r²SCAN+rVV10 predicts that the reaction O-VO(OiPr)2* → O-VHO(OiPr)* + Me2C=O (β-hydride elimination; following O-H* + VO(OiPr)3 → O-VO(OiPr)2* + iPrOH; the grafted V is bonded to one O of the surface) on low-cristobalite SiO2(101) with 4.9 single silanol groups per square nanometre (1.63 nm² cell) has a V-H distance at the transition state (a bond that the reaction forms) of 1.67 Å, a C-H distance at the transition state (a bond that the reaction breaks) of 2.18 Å, a V-O distance at the transition state (a bond that the reaction breaks) of 2.11 Å and a lower bound on the transition state's imaginary frequency of 101 cm-1.